Computed values

compound	symmetry	system	method	remark	me* [m₀]
C6HF5O	#9	-	HSE06+D3(BJ)	-	0.64
C12H16CdN2O8	#12	at 1.5 GPa	HSE06+D3(BJ)	-	1.91
C26H18Se2	#2	at 4 GPa	r²SCAN+rVV10	doubtful	4.69
HfO2	P42/nmc	+0.8% uniaxial strain along [110]	DFT-PBEsol	doubtful: the result may have an error that comes from the set-up or the analysis	0.79
monoclinic Cu2SiS3	#9	+3% biaxial strain in the (001) plane, other dimensions held	DFT-r2SCAN	-	0.24
C18H16Cl2N4Pd	P-1	at 1.5 GPa	r²SCAN+D3(BJ)	doubtful	8.02
ZrTiNi2Si2	P-4m2	on the lattice of ZrTiPt2Si2	DFT-r2SCAN	doubtful	0.86
PF4	P1	-	vdW-DF-C09	-	1.25
Pb3SnSeTe2S	#5	-	DFT-r2SCAN	-	0.19
C2N2Se3	Pnma	at 3 GPa	DFT (LDA)	-	0.58
Zn2As2O7	#2	-	DFT (LDA)	-	0.30
MgZn5S6	#21	-3% uniaxial strain along [001]	mBJ	-	0.28